Simulation summary

With r2SCAN-D4//ωB97X-D3(BJ), we obtain for the gas-phase dissociative electron attachment e⁻ + TeO2Br2 → TeO2Br + Br⁻ (remark: not checked against measurements) a thermochemical reaction threshold ΔE(0 K) of -1.68 eV.
Calculations on the gas-phase dissociative ionization e⁻ + HfCl3(Me-amd) → HfCl2(Me-amd) + Cl⁺ + 2 e⁻ (Me-amd: N,N'-dimethylacetamidinato) with B2GP-PLYP-D3(BJ)//ωB97X-D3(BJ) (remark: not checked against measurements) yield a thermochemical reaction threshold ΔE(0 K) of 18.17 eV.
Calculations on the gas-phase dissociative electron attachment e⁻ + CoCp(CO)(PH3) → CoCp(CO)⁻ + PH3 with r2SCAN-D4//ωB97X-D3(BJ) (remark: not checked against measurements; the double hybrid and the other functionals disagree) yield a thermochemical reaction threshold ΔE(0 K) of 0.23 eV.
With PBE0-D3(BJ)//ωB97X-D3(BJ), we obtain for electron-impact dissociative attachment of NCO gas forming CN and O⁻ (parent molecule: the neutral radical of the isocyanato ligand) (remark: not checked against measurements) a thermochemical reaction threshold ΔE(0 K) of 4.82 eV.
Calculations on the gas-phase dissociative electron attachment e⁻ + SiCl2(NEtMe) → SiCl(NEtMe)⁻ + Cl with ωB97M-V//ωB97X-D3(BJ) (remark: not checked against measurements) yield a thermochemical reaction threshold ΔE(0 K) of 2.45 eV.
With r2SCAN-D4//ωB97X-D3(BJ), we obtain for dissociative electron ionisation of an isolated (CF₃)₂C=CH₂ molecule into H⁺, neutral (CF₃)₂CCH and 2 outgoing electrons (parent molecule: hexafluoroisobutene) a thermochemical reaction threshold ΔE(0 K) of 18.24 eV.
With CCSD(T)//ωB97X-D3(BJ), we obtain for the gas-phase dissociative electron attachment e⁻ + MeNHNH2 → CH3NNH2 + H⁻ (parent molecule: methylhydrazine) (remark: not checked against measurements) a thermochemical reaction threshold ΔE(0 K) of 2.61 eV.
With CCSD(T)//ωB97X-D3(BJ), we obtain for the Br-loss channel forming HfClBr₂⁻ in DEA to gaseous HfClBr₃ (remark: not checked against measurements) a thermochemical reaction threshold ΔE(0 K) of 3.02 eV.